Within r2SCAN+rVV10, W₂RuNi in P4/mmm is found to have a calculated band gap of 0.00 eV.

CaTl2O2 in R-3m was studied in HSE06+D3(BJ), where its calculated band gap equals 2.29 eV.